Computed values

Q: What does DFT-r2SCAN give for HfLu2H2O4 [P-3m1, no. 164]?
A: The magnetic moment is 0.0 μB/atom.